a SrTl3(111) slab (Pm-3m) (slab thickness = 11.3 Å) was studied in r2SCAN+SOC, where its theoretical Eg equals 0.00 eV.
Within HISS, a BaGa2Pd2Y(11-20) slab (P-3m1) (slab thickness = 9.0 Å) is found to have a theoretical Eg of 0.00 eV.
Within LDA, the (110) surface of FeNi5 (P4/mmm) (6.9 Å film) is found to have a theoretical Eg of 0.00 eV.
The (110) surface of Hf2RhAu3 (P4mm) (9.8 Å film) was studied in HSE06, where its theoretical Eg equals 0.00 eV.
Within PBEsol, AlCa2Cu3Sn4 (P-4m2) is found to have a theoretical Eg of 0.00 eV.
Within PBEsol, a body-centered cubic gold(311) slab (slab thickness = 12.2 Å) is found to have a theoretical Eg of 0.00 eV. Measurements on bulk Au (phase not stated) find a band gap of 0 eV (a metal, no gap).
As4S5Te (Cm) was studied in HSE06+D3, where its theoretical Eg equals 1.23 eV.
The (100) surface of TiW2NbO8 (Cmm2) (10.1 Å film) was studied in PBEsol, where its theoretical Eg equals 0.00 eV.
Within HSE06, a Co5Se8(001) slab (F-43m) (slab thickness = 4.8 Å) is found to have a theoretical Eg of 0.00 eV.
Within HISS+SOC, W2MoSiC4 (P3m1) is found to have a theoretical Eg of 0.00 eV.
a S2SeY2(010) slab (Immm) (slab thickness = 10.7 Å) was studied in LDA, where its theoretical Eg equals 1.70 eV.
an AlNb2Ta(110) slab (P4/mmm) (slab thickness = 7.2 Å) was studied in r2SCAN, where its theoretical Eg equals 0.00 eV.
AgAuCo4Zr6 (I4/mmm) was studied in MS2, where its theoretical Eg equals 0.00 eV.
Within PBEsol+DMFT, the (100) surface of TiVAs (P4/nmm) (7.1 Å film) is found to have a theoretical Eg of 0.00 eV.
Within HSE03+SOC, Pd2AuGa2 (P4/mbm) is found to have a theoretical Eg of 0.00 eV.
Within PBEsol+SOC, a thin (010)-oriented layer of LuNi (around 8 angstroms thick, outermost lutetium swapped out for lanthanum) is found to have a theoretical Eg of 0.00 eV.
Ge3O12SiZn4 (P-1) was studied in r2SCAN, where its theoretical Eg equals 3.04 eV.
MoNb2Se8W (Pmm2) was studied in LDA, where its theoretical Eg equals 0.00 eV.
Within r2SCAN, a Rh2SrZn2(100) slab (I4/mmm) (slab thickness = 4.3 Å) is found to have a theoretical Eg of 0.00 eV.
Within HSE06+D3(BJ), a sheet of SbTeCl (P3m1) (3 layers) is found to have a theoretical Eg of 0.00 eV.
Within SG4, AgMg2Pd3Zn2 (Fmmm) is found to have a theoretical Eg of 0.00 eV.
As6BGa3In6P4 (C2) was studied in PBEsol (remark: doubtful: it relaxed to a cell whose proportions differ from the given one's by over 8%), where its theoretical Eg equals 0.15 eV.
Ga2Ir (P-62m) was studied in GAM, where its theoretical Eg equals 0.00 eV.
Within r2SCAN, a thin (001)-oriented layer of Hf2Sn (around 14 angstroms thick, outermost hafnium swapped out for zirconium) is found to have a theoretical Eg of 0.00 eV.
a BN2Sc(11-20) slab (P3m1) (slab thickness = 6.1 Å) was studied in HLE17, where its theoretical Eg equals 1.69 eV.
Within HSE06, the (11-20) surface of LuCuO2 (R-3m) (5.1 Å film) is found to have a theoretical Eg of 2.84 eV.
Within r2SCAN, beta-Ge3N4 (P63/m) is found to have a theoretical Eg of 2.61 eV.
Within MVS, HfS6Zr2 (P-31m) is found to have a theoretical Eg of 1.42 eV.
Within LDA, InYZn4 (Cmmm) is found to have a theoretical Eg of 0.00 eV.
Ca2FeO6Sr (I4/m) was studied in HSE06 (remark: doubtful: the run may have ended in a false, metastable or unconverged electronic or spin state), where its theoretical Eg equals 0.00 eV.
Within HSE06+D3(BJ), Ga2InSeTe2 (Cm) is found to have a theoretical Eg of 1.58 eV.
Within r2SCAN, a FeO6Sb2(100) slab (P42/mnm) (slab thickness = 4.7 Å) is found to have a theoretical Eg of 0.00 eV.